Calculated properties

Crystal & Case & Theory & Remark & Result \\
\hline
amorphous oxide of Ga and Zn in the atomic ratio 5:1 & O atom (bonded to 2 Ga and 1 Zn at 1.83 to 2.05 Å) (the higher in coupling of 2 such), defect-free, melt-quenched sample 4 & HSE06 on r²SCAN geometries & such values missed their lab check; a learned potential made the glass & ¹⁷O NMR quadrupolar coupling parameter C_Q 5.37 MHz \\
surface of dried amorphous SiO$_{2}$, with exposed Si atoms under strain and 1.4 free OH per square nanometre & C atom (bonded to 3 H and N; one of 4 alike) of intact adsorbed Zr(NEtMe)4, 0.69 nm⁻² coverage & HSE06 ΔSCF on r²SCAN+rVV10 geometries & not checked against measurements; one small patch, and a learned potential made the glass; the surface is metastable, as it has a lower form; at best metastable, as a reacted form is lower & C 1s core-level shift (CLS) vs. gas-phase Zr(NEtMe)4 C bonded to 3 H and N, mean of 4 alike atoms 0.31 eV \\
the reaction AlH3Br* → AlH3* + Br* on Al-terminated D023-ZrAl3(110) & - & harmonic transition-state theory on rev-vdW-DF2 & this method missed its lab check on barriers & log10 k$_{f}$(200 °C) in s⁻¹ 11.5; log10 k$_{f}$(300 °C) in s⁻¹ 11.7; log10 k$_{f}$(400 °C) in s⁻¹ 11.8; log10(k$_{rev}$/s⁻¹) at 300 °C, per site at unit coverages 8.4 \\
thermal atomic layer deposition of NiAl on the Al/Ni-terminated NiAl(110) surface with sequential pulses of cyclopentadienylnickel nitrosyl and AlH(CH$_{3}$)$_{2}$ & doses: 10 Pa for 2 s then 100 Pa for 10 s, with 5 s purges & a mean-field microkinetic model on rev-vdW-DF2 (worse than guessing on published processes) & this model missed its lab check; the model has no sink for the precursor's carbon, so any that stays limits growth; saturation is unsure, as dense layers rebuild the surface; the cycles deposit an excess of the co-reactant's metal, with solid AlN favoured; the co-reactant alone keeps depositing its own metal & net Ni growth per cycle at 300 °C 0.00 atoms/nm² \\